MgNa2GeO4 in C2/m, ε_biax = +3% in the (001) plane by PET-OMAD-S (machine-learned potential) → strain-induced change in total energy 13.04 meV/atom, ⟨σ_∥⟩ (tension positive) 6.293 GPa
InAlSc2Y2N6 in P2/m, -4.5% (001) biaxial strain, out-of-plane dimension fixed by r2SCAN → strain-induced change in total energy 85.89 meV/atom, ⟨σ_∥⟩ (tension positive) -26.94 GPa
InAlGaScO6 in R3, -1.5% uniaxial deformation along [0001] by SevenNet-0+D3(BJ) (machine-learned potential) → strain-induced change in total energy 1.475 meV/atom, uniaxial normal stress (compression negative) -2.957 GPa
GeSi3 in P-4m2, ε_biax = +2% in the (100) plane by GFN1-xTB (tight binding) → strain-induced change in total energy 8.767 meV/atom, ⟨σ_∥⟩ (tension positive) 3.024 GPa